Calculated properties

| crystal | space group | theory | result |
|---|---|---|---|
| tetragonal CuGa2LiS4 | I-4, no. 82 | HSEsol | theoretical E_gap 3.00 eV |
| tetragonal CuIrZn4 | I4/mmm, no. 139 | GGA-PBEsol | G_Hill 56.24 GPa; VRH-averaged elastic modulus E 146.1 GPa; ν (Hill average) 0.299 |